First-principles data

Hf2Pt3Mn3 (space group Pmmm) by PBEsol+DMFT → maximum PM-phase persistent d-shell moment 3.063 Bohr magnetons, largest instantaneous d-shell magnetic moment 3.330 Bohr magnetons
SnTe$_2$ (space group P6$_3$mc), +1.5% uniaxial strain along [0001] by r²SCAN+D3(BJ) → mean transverse normal strain -0.301 %
PtAgBr$_6$ (space group C2/m) by optB88-vdW → ΔH$_f$ -0.73 eV atom⁻¹
Sn$_2$Si$_4$C$_3$Ge$_3$ (space group Pmm2), +1% biaxial strain in the (010) plane by AM05 → electronic DOS in a window of about ±0.4 eV centered on the Fermi energy 0.046 states/eV per atom
TaCo$_5$Al$_4$ (space group P4/mmm), at 3 GPa by r2SCAN → electronic DOS in a window of about ±0.2 eV centered on the Fermi energy 0.338 states/eV per atom
RbScTe2 (space group P63/mmc) by SevenNet-0 (machine-learned potential) → stiffness matrix element C44 11.48 GPa, Voigt-Reuss-Hill Poisson ratio ν$_{VRH}$ 0.299, isotropic aggregate V$_P$ 2.995 km/s, transverse wave speed c$_T$ in a polycrystalline solid 1.604 km/s, Debye characteristic temperature from elastic data 162.9 K
Zr$_5$Se$_4$ (space group I4/m), +1% uniaxial strain along [110] by PBEsol → cell volume per atom 21.5 Å³/atom
V$_2$Rh$_3$Pt (space group Cmmm) by r2SCAN → longest Pt bond length in the first coordination shell 2.701 angstrom
C$_{13}$H$_{10}$N$_4$O$_5$ (space group C2) by HISS (remark: doubtful) → reciprocal of the direction-averaged inverse hole effective mass 4.346 m_e
Ni2In-type CaH$_2$, started as Cmcm by r2SCAN → ΔH$_f$ -0.61 eV atom⁻¹ [lab value: CaH2 (Pnma): formation enthalpy = -186.3 kJ/mol, or -0.6436 eV/atom (298 K)]
Pd3In (space group Pm-3m), -0.8% uniaxial strain along [111] by r2SCAN → electronic DOS in a window of about ±0.2 eV centered on the Fermi energy 0.753 states/eV per atom, average v$_F$ 3.709 10⁵ m/s, strain-induced change in total energy 0.562 meV/atom, longitudinal stress in uniaxial tension (+) or compression (−) -1.420 GPa
chalcopyrite AgGaS2 (space group I-42d) by PBEsol → CBM effective mass 0.13 m_e
WZrS$_4$ (space group Cmm2) by rSCAN → electronic DOS in a window of about ±0.2 eV centered on the Fermi energy 0.482 states/eV per atom
CsCl-type LaIn (space group Pm-3m) by r2SCAN → stiffness matrix element C44 39.95 GPa, Voigt-Reuss-Hill Poisson ratio ν$_{VRH}$ 0.311, isotropic aggregate V$_P$ 3.447 km/s, transverse wave speed c$_T$ in a polycrystalline solid 1.806 km/s, Debye characteristic temperature from elastic data 191.4 K
Ti$_2$Ag (space group I4/mmm), -1.5% uniaxial strain along [001] by HSE06 → cell volume per atom 17.1 Å³/atom
SnC$_6$Si (space group Amm2), -2% uniaxial strain along [010] by r²SCAN+rVV10 (remark: doubtful: two programs disagree under rev-vdW-DF2) → c-axis lattice parameter 13.68 angstrom